Computed values

Within rev-vdW-DF2, Cu_Si in TiSi(210) (Si/Ti-terminated, site depth 5.0 Å) (setting with a > c > b) (remark: this method missed its lab check on pure metals) is found to have an energy to replace one silicon atom with copper using the elemental solids as reservoirs of 1.34 eV.
substitutional Mg at a lattice site 5.2 Å below the ferromagnetic Ni(100) surface was studied in rev-vdW-DF2 (remark: this method missed its lab check on pure metals), where its reaction energy for substituting Mg for Ni, consuming solid Mg and forming ferromagnetic solid Ni equals -0.19 eV.
Ge_Co in CoSi2(110) (Co/Si-terminated, site depth 3.8 Å) was studied in RPBE on rescaled rev-vdW-DF2 geometries (remark: the same calculation in rev-vdW-DF2 missed its lab check on pure metals), where its reaction energy for substituting Ge for Co, consuming solid Ge and forming ferromagnetic solid Co equals 2.42 eV.
Within rev-vdW-DF2, Cu in place of one Ru atom 2.3 Å below the Ru(10-11) surface (remark: this method missed its lab check on pure metals) is found to have an energy to replace one ruthenium atom with copper using the elemental solids as reservoirs of 1.11 eV and an energy of segregation from the corresponding site 4.4 Å deep to this site (negative if favorable) of 0.22 eV.
Nb in place of one Ti atom 1.3 Å below the Si-terminated C49-TiSi2(021) surface (axes a < c < b) was studied in BEEF-vdW on rescaled rev-vdW-DF2 geometries (remark: the same calculation in rev-vdW-DF2 missed its lab check on pure metals; the real surface would probably be partly covered by its own adatoms), where its energy to replace one titanium atom with niobium using the elemental solids as reservoirs equals 0.19 eV and its energy of segregation from the corresponding site 4.5 Å deep to this site (negative if favorable) equals -0.07 eV.
Within rev-vdW-DF2, Ni_Si in Ti5Si3(0001) (Si/Ti-terminated, site depth 2.6 Å) (remark: this method missed its lab check on pure metals) is found to have a substitutional defect formation energy E_f (μ_Ni from ferromagnetic bulk Ni, μ_Si from bulk Si) of 1.29 eV and an energy of segregation from the corresponding site 5.1 Å deep to this site (negative if favorable) of -0.30 eV.
substitutional Pt on one Al site 2.9 Å below the Al-terminated NiAl(100) surface was studied in rev-vdW-DF2 (remark: this method missed its lab check on pure metals; the clean slab may be magnetic), where its energy to replace one aluminum atom with platinum using the elemental solids as reservoirs equals 0.07 eV.
Within BEEF-vdW on rescaled rev-vdW-DF2 geometries, H in place of one Si atom 2.3 Å below the Mo/Si-terminated tetragonal MoSi2(110) surface (H sits at the side of the vacancy, whose formation is included) (remark: the same calculation in rev-vdW-DF2 missed its lab check on pure metals) is found to have a substitutional formation energy of H on the Si site relative to ½ H2(g) and bulk Si of 2.83 eV and an energy of segregation from the corresponding site 4.5 Å deep to this site (negative if favorable) of 0.34 eV.
Ni/Si-terminated NiSi(010) with one Si atom 1.6 Å below the surface replaced by Rh (lattice constants ordered b < a < c) was studied in r2SCAN+rVV10 on rescaled rev-vdW-DF2 geometries (remark: the same calculation in rev-vdW-DF2 missed its lab check on pure metals; a host atom moved far off its site), where its energy to replace one silicon atom with rhodium using the elemental solids as reservoirs equals 0.63 eV and its energy of segregation from the corresponding site 5.0 Å deep to this site (negative if favorable) equals -1.39 eV.